Calculated properties

[DFT (r2SCAN)] YRuAl5 (P4/mmm): spectral width of the indefinite-permittivity range = 0.00 eV, mean imaginary part of the interband dielectric function from 800 to 2500 nm = 26
[DFT (r2SCAN)] Ba2Ag3InAl4 (P-4m2): spectral width of the indefinite-permittivity range = 0.00 eV, mean imaginary part of the interband dielectric function from 800 to 2500 nm = 33
[DFT (r2SCAN)] V2NiRh (I4/mmm): spectral width of the indefinite-permittivity range = 0.00 eV, mean imaginary part of the interband dielectric function from 800 to 2500 nm = 41
[DFT (r2SCAN)] Zn₁₇Tm₂ (No. 166): spectral width of the indefinite-permittivity range = 0.00 eV, mean imaginary part of the interband dielectric function from 800 to 2500 nm = 51
[DFT (r2SCAN)] SnIr₄Mg₅ (No. 12): spectral width of the indefinite-permittivity range = 0.00 eV, mean imaginary part of the interband dielectric function from 800 to 2500 nm = 44
[DFT (r2SCAN)] AlNi₇Sb₂P₂ (No. 139): spectral width of the indefinite-permittivity range = 0.00 eV, mean imaginary part of the interband dielectric function from 800 to 2500 nm = 49
[DFT (r2SCAN)] ZnCu₂Sc₃ (No. 164): spectral width of the indefinite-permittivity range = 0.00 eV, mean imaginary part of the interband dielectric function from 800 to 2500 nm = 17
[DFT (r2SCAN)] Au₂Ag₂La (No. 139): spectral width of the indefinite-permittivity range = 0.00 eV, mean imaginary part of the interband dielectric function from 800 to 2500 nm = 38
[DFT (r2SCAN)] Be₅PdRh₄ (No. 123): spectral width of the indefinite-permittivity range = 0.00 eV, mean imaginary part of the interband dielectric function from 800 to 2500 nm = 24
[DFT (r2SCAN)] Co₂Sc (No. 194): spectral width of the indefinite-permittivity range = 0.00 eV, mean imaginary part of the interband dielectric function from 800 to 2500 nm = 47
[DFT (r2SCAN)] BaNi2Si2 (Cmcm): spectral width of the indefinite-permittivity range = 0.00 eV, mean imaginary part of the interband dielectric function from 800 to 2500 nm = 19
[DFT (r2SCAN)] PtPd₅Y₂ (No. 55): spectral width of the indefinite-permittivity range = 0.00 eV, mean imaginary part of the interband dielectric function from 800 to 2500 nm = 6.6
[r2SCAN+rVV10] La8As3Se4S (R-3m): spectral width of the indefinite-permittivity range = 0.00 eV, mean imaginary part of the interband dielectric function from 800 to 2500 nm = 2.4
[r2SCAN+rVV10] La₂SI₂ (No. 166): spectral width of the indefinite-permittivity range = 0.87 eV, mean imaginary part of the interband dielectric function from 800 to 2500 nm = 15
[DFT (r2SCAN)] Zn₉Pd₂La₃ (No. 71): spectral width of the indefinite-permittivity range = 0.00 eV, mean imaginary part of the interband dielectric function from 800 to 2500 nm = 54
[DFT (r2SCAN)] AlPd₃Sc₄ (No. 123): spectral width of the indefinite-permittivity range = 0.00 eV, mean imaginary part of the interband dielectric function from 800 to 2500 nm = 26
[DFT (r2SCAN)] Al₁₂Ga₂Zn₅ (No. 71): spectral width of the indefinite-permittivity range = 0.00 eV, mean imaginary part of the interband dielectric function from 800 to 2500 nm = 59
[DFT (r2SCAN)] AlRhPt₂ (No. 65): spectral width of the indefinite-permittivity range = 0.00 eV, mean imaginary part of the interband dielectric function from 800 to 2500 nm = 42
[DFT (r2SCAN)] Ir₅TiY₄ (No. 123): spectral width of the indefinite-permittivity range = 0.00 eV, mean imaginary part of the interband dielectric function from 800 to 2500 nm = 57
[DFT (r2SCAN)] In₄AgPd₂Rh (No. 166): spectral width of the indefinite-permittivity range = 0.00 eV, mean imaginary part of the interband dielectric function from 800 to 2500 nm = 18
[DFT (r2SCAN)] Zn₉Au₂Y (No. 141): spectral width of the indefinite-permittivity range = 0.00 eV, mean imaginary part of the interband dielectric function from 800 to 2500 nm = 52
[DFT (r2SCAN)] Mg8RuPd2 (Immm): spectral width of the indefinite-permittivity range = 0.00 eV, mean imaginary part of the interband dielectric function from 800 to 2500 nm = 30
[DFT (r2SCAN)] Sr3Pt4Al4 (Cmcm): spectral width of the indefinite-permittivity range = 0.00 eV, mean imaginary part of the interband dielectric function from 800 to 2500 nm = 43
[DFT (r2SCAN)] InRh₂P (No. 59): spectral width of the indefinite-permittivity range = 0.00 eV, mean imaginary part of the interband dielectric function from 800 to 2500 nm = 18